Within CHGNet 0.3.0 (machine-learned potential), orthorhombic V6Cr2Mo3In (space group Immm) is found to have a V/N of 14.2 Å3/atom.

C2H9N4Te4P (space group Cc) (at 2.5 GPa) was studied in r2SCAN+D3(BJ), where its V/N equals 14.3 Å3/atom.

Within HSE06+D3(BJ), rhombohedral CS14 (space group R-3m) (at 6 gigapascals) is found to have a computed electronic band gap of 3.02 eV.

Within hybrid DFT (HSE06), tetragonal Nb3Au2 (space group I4/mmm) is found to have a density of electronic states g(E) within roughly 0.2 eV on either side of the Fermi level of 0.529 states/eV per atom.

orthorhombic NaLa2O3H (space group Immm) was studied in r2SCAN+rVV10, where its harmonic mean of the directional hole effective masses equals 2.659 m_0.

Within vdW-DF2, monoclinic C10O10Tc2 (space group C2/c) (remark: doubtful) is found to have a harmonic mean of the directional hole effective masses of 4.648 m_0.

Sc2SnGeSb2Te8 (space group Pm) was studied in r2SCAN+rVV10, where its computed lowest direct band-gap energy E_dir equals 0.542 eV.

rhombohedral LaLuP2 (space group R-3m) (P2/m configuration, 50% heteroatomic pairs) was studied in MACE-MPA-0 (machine-learned potential), where its configurational energy (R-3m ordering taken as zero) equals 0.001 meV atom⁻¹.